First-principles data

compound & space group & case & method & remark & result \\
\hline
NH$_2$/NH-terminated β-Si$_3$N$_4$(0001) (6.0 NH$_2$ nm⁻², 6.0 NH nm⁻²) & - & band of the rock of NH2 bonded to Si (2 modes per cell) at the reacting site before the step N-H* + SiMe2(NMe2)2 → N-SiMe(NMe2)2* + CH4, 1.5 nm² supercell & DFT-PBEsol & such values missed their lab check in r2SCAN+rVV10; less sure, as it couples to atoms that were held & harmonic wavenumber (intensity-weighted mean) 883 cm-1 \\
Σ11 (554)/(-1-18)[1-10] asymmetric tilt grain boundary in bcc Mo & - & - & DFT-r2SCAN & - & shortest Mo-Mo distance 2.40 Å \\
antipolar orthorhombic (Pbca) Hf$_{0.25}$Zr$_{0.75}$O$_2$ doped with 6.25 cat.% Ce & - & zero stress, one Zr$_{23}$Hf$_7$Ce$_2$O$_{64}$ special quasirandom structure (SQS) & DFT-r2SCAN & not checked against measurements & energy relative to the polar Pca21 phase -7.7 meV per formula unit \\
gaseous SiCl2Br2 & - & name: dibromodichlorosilane & ωB97X-D3(BJ) & - & Si-Cl distance (center to ligand) 2.020 Å; Si-Br distance (center to ligand) 2.179 Å; Br-Si-Br angle 110 degrees; smallest Br-Si-Cl angle 109 degrees; largest Br-Si-Cl angle 110 degrees; Cl-Si-Cl angle 109 degrees \\
pristine Co(0001) & - & reacted PH3 (split into PH2 (on Co) and H (on Co)), areal coverage of 1.19 per square nanometer & r2SCAN on r2SCAN+rVV10 geometries & other products may be lower & work function with the adsorbate 4.52 eV \\
TaC & Fm-3m & N migration by the interstitial mechanism, at the highest saddle for diffusion in three dimensions, N next to 4 C and 4 Ta & DFT-r2SCAN & - & vibrational energy ħω of N in the fixed host (lower of two modes across the path) 89 meV; vibrational energy ħω of N in the fixed host (higher of two modes across the path) 89 meV \\
decomposition of surface-bound Rh(CH$_2$CHCH$_2$)$_3$ to surface-bound Rh(CH$_2$CHCH$_2$)$_2$(CH$_2$CHCH) and hydrogen adatom on Rh(111) & - & - & RPBE//rev-vdW-DF2 & it probably has a faster way to split; the reactant is unbound in this method, so this means little & activation barrier from the adsorbed reactant 0.87 eV \\
1.5×10²¹ cm⁻³ B-doped Si$_3$Ge (P-4m2 host, Si-site dopant fraction 4.17%) & - & ordered alloy, periodic array of neutral dopants, site beside 4 Si, at the undoped r2SCAN lattice, site symmetry -42m, no spin-orbit coupling & HSE06 on r2SCAN geometries & not checked against measurements; another form is close in energy, and other methods may prefer it & Fermi level below the valence band edge 0.438 eV; Fermi level below the conduction band edge 1.200 eV \\
gas-phase reaction CH2C(NH2)NH2 → CH2CNH + NH3 & - & - & optB88-vdW//PBE0-D3(BJ) & not checked against measurements & reaction enthalpy at 298 K 85.8 kJ/mol \\
CHCHCH* dissociation into C$_2$H$_2$* and CH* on Cu(111) & - & - & harmonic transition-state theory on optB88-vdW//rev-vdW-DF2 & the same calculation in rev-vdW-DF2 missed its lab check on barriers & log10 of the forward rate constant in s⁻¹ (200 °C) -4.0; log10 of the forward rate constant in s⁻¹ (300 °C) -1.0; log10 of the forward rate constant in s⁻¹ (400 °C) 1.1; log10 of the backward rate constant in s⁻¹ (300 °C, per site at unit coverages) 7.2 \\
B2 RhBe & - & - & DFT-PBEsol & not checked against measurements & electron-phonon coupling constant λ 0.360; transport electron-phonon coupling constant λ_tr 0.481; logarithmic average phonon energy ω_log 22.5 meV \\
Si-I & - & germanium at an interstitial site (Ge$_{\mathrm{i}}$), charge +1, spin 1/2, about C3v symmetry, nucleus: Si with 4 Si at 2.35 to 2.38 Å, 5.09 Å from the atom with the most spin & r2SCAN on HSE06 geometries & this charge is never the stable one; probably depends on the cell's size; rough, as it's sensitive to the k-mesh; the isotropic part lacks core polarization & isotropic ²⁹Si hyperfine coupling a -24.4 MHz; axial ²⁹Si hyperfine coupling b (A∥ = a + 2b) -3.53 MHz \\